{"compound": "HfSn4S9Se", "space_group": "Cm", "system": "sheet, 1 layer", "method": "SG4", "theoretical Eg^dir [eV]": 0.998}
{"compound": "spinel Cr2CuSe4", "method": "DFT-r2SCAN", "theoretical E_gap [eV]": 0.00, "observed": "band gap 0 eV (spinel, metallic, no gap)"}
{"compound": "Mo2S2SeTe", "system": "substitutional As impurity at the S site (AsS) (site 2 of 2) in a sheet, 12.5% As-doped", "method": "HISS", "remark": "doubtful", "ionization potential [eV]": 5.57}
{"compound": "MgGeP2", "space_group": "P-4m2", "system": "neutral P vacancy, 32-atom cell", "method": "DFT-r2SCAN", "mean radial shift ⟨Δr⟩ of the defect's first neighbours (negative if inward) [Å]": -0.189, "maximum host-atom displacement [Å]": 0.261}